reaction in water from reactants SiF(NH₂)₂(NHSiH₃) and H₃PO₄ to products SiH₃(NH₂) and SiF(NH₂)₂(OP(O)(OH)₂), solutes in molecular (undissociated) form, 1 M in pure water, implicit solvation only by ωB97M-V/SMD//B3LYP-D4 (remark: checked against only a few measurements) → reaction free energy at 25 °C -40.1 kJ mol⁻¹, electronic reaction energy -51.4 kJ mol⁻¹
Pt (Fm-3m), adsorbed atomic H on the (111) surface, unreconstructed, with the B step (close-packed, with a triangular microfacet), on the vicinal (332) surface with terraces 12.8 Å wide, one H per 8.3 Å of step, with H at the step, in an fcc hollow, bonded to 2 Pt of the step's edge and 1 Pt of the terrace by r²SCAN+rVV10 on rescaled PBEsol geometries (remark: not checked against measurements) → energy relative to the most stable terrace site 0.06 eV